DFT results

| Formula | Symmetry | Functional | Remark | Formation energy referenced to the Amm2 phases of CsRbLi₂Br₄ and CsRbLi₂Cl₄ [meV per atom] |
|---|---|---|---|---|
| ordered Cs₀.₂₅Rb₀.₂₅Li₀.₅Br₀.₇₅Cl₀.₂₅ | #38 | WC | doubtful: it includes the strain energy of another functional's geometry | 8.029 |